Simulation summary

Compound; System; Theory; Remark; NQCC C_Q for ²H [MHz]; Quadrupole asymmetry parameter η
a-InGaZnO4; "H atom (of a hydroxyl; nearest O at 1.046 and 1.56 Å; its O has Ga at 1.86 Å (which has 4 O), Ga at 1.91 Å (4 O)) at an O vacancy holding two H (charge +2; as one H on metal and a hydroxyl; the missing O was bonded to 1 In, 1 Ga and 1 Zn; nearest metals Zn at 1.9 Å, Ga at 2.0 Å, In at 2.5 Å, Ga at 2.7 Å and Ga at 3.1 Å)"; LAK on r2SCAN geometries; "such values missed their lab check, which had only other elements; a learned potential made the glass"; 0.108; 0.18